Within r2SCAN on HSE06 geometries, Au on Si's site next to interstitial vanadium (V, which isn't a vacancy) in diamond cubic Si (space group Fd-3m) (charge -1, spin 3/2, about C3v symmetry, nucleus: Si with 4 Si at 2.32 to 2.36 Å, 4.81 Å from the atom with the most spin, mean of 3 alike) (remark: sensitive to the k-mesh; the isotropic part lacks core polarization) is found to have a ²⁹Si a_iso of -16.4 MHz and an anisotropic ²⁹Si hyperfine constant b (A∥ = a + 2b) of -0.46 MHz.
F on O's site next to Ti on Hf's site in HfSiO4 (space group I41/amd) (charge 0, spin 1/2, about Cs symmetry, nucleus: Si with 4 O at 1.62 to 1.63 Å, 3.45 Å from the atom with the most spin) was studied in PBEsol on HSE06 geometries (remark: the isotropic part lacks core polarization), where its ²⁹Si a_iso equals -8.52 MHz and its anisotropic ²⁹Si hyperfine constant b (A∥ = a + 2b) equals -0.72 MHz.
Within r2SCAN on HSE06 geometries, Pd on Si's site in 4H-SiC (space group P63mc) (4H polytype, charge +1, spin 1/2, on the hexagonal site of Si, about C3v symmetry, nucleus: Si with 4 C at 1.88 to 1.89 Å, 4.63 Å from the atom with the most spin, mean of 3 alike) (remark: the isotropic part lacks core polarization) is found to have a ²⁹Si a_iso of -4.14 MHz and an anisotropic ²⁹Si hyperfine constant b (A∥ = a + 2b) of -0.76 MHz.
A magnesium–phosphorus defect pair (Mg_Si–P_Si) in beta-trisilicon tetranitride (space group P6_3/m) (charge +1, spin 1, about C1 symmetry, nucleus: Si with 4 N at 1.71 to 1.74 Å, 4.57 Å from the atom with the most spin) was studied in r2SCAN on HSE06 geometries (remark: the isotropic part lacks core polarization), where its ²⁹Si a_iso equals 9.77 MHz and its anisotropic ²⁹Si hyperfine constant b (A∥ = a + 2b) equals 0.15 MHz.